Crystal & Case & Method & Remark & log10 of the uptake selectivity for W(110) over Si3N4 (ratio of rates) at 150 °C & log10 of the uptake selectivity for W(110) over Si3N4 (ratio of rates) at 250 °C & log10 of the uptake selectivity for W(110) over Si3N4 (ratio of rates) at 350 °C \\
\hline
bare W(110) versus amorphous Si3N4 with 4.3 NH2 and 4.3 NH per nm² & initial uptake of Mo(CO)6 after the inhibitor 1-hexyne (100 Pa; a layer with a one-molecule gap in each cell wherever it stays), precursor at 10 Pa & transition-state theory on rev-vdW-DF2//r2SCAN+rVV10 (no better than guessing on published processes) & this method missed its lab check on sticking probabilities; first steps on ideal surfaces, not a film's selectivity; one patch of a glass that a learned potential made; the slab has a lower form; this approach missed its lab check on selectivity; uptake on W(110) is rough & -14.1 & -11.9 & -10.3 \\